r²SCAN gives Ca3Rh(CN)3 [P6_3/m] (300 K) a cutoff frequency for 50% of the phonon heat transport of 50 cm-1 and a cutoff frequency for 90% of the phonon heat transport of 160 cm-1.
r2SCAN+U predicts that Mg14ZnNiO16 [P4/mmm] (300 K) has a lattice thermal conductivity of 28 W/m·K, a lattice thermal conductivity without isotope scattering of 29 W/m·K, a κ_lat (grain size 100 nm) of 12 W/m·K, a phonon thermal diffusivity D_ph of 8.3 mm²/s, a volumetric heat capacity at constant volume of 3.33 MJ/(m³ K) and an anharmonic linewidth/frequency (heat-capacity-weighted, %) of 0.91.
r2SCAN with spin–orbit coupling gives holes in KC6O3NH2Cl2 [P-1] a thermopower S with 1e+18 carriers/cm³ at 900 K of 720 μV K⁻¹, a thermopower S with 1e+19 carriers/cm³ at 900 K of 523 μV K⁻¹, a thermopower S with 1e+20 carriers/cm³ at 900 K of 325 μV K⁻¹ and a thermopower S with 1e+21 carriers/cm³ at 900 K of 125 μV K⁻¹.
r2SCAN+U gives Zn2VO4 [C2/m] an average on-site force constant of Zn of 173 N/m, an average on-site force constant of V of 314 N/m and an average on-site force constant of O of 208 N/m.